YNbN₂ in P6₃/mmc, #194 by r²SCAN → volumetric mass density 7.15 g/cc, decomposition energy (negative if stable) 2 meV atom⁻¹, cohesive energy of the solid 6.67 eV/atom
double perovskite Ca₃TeO₆ by HSE06+D3 → magnetic moment 0.00 Bohr magnetons per atom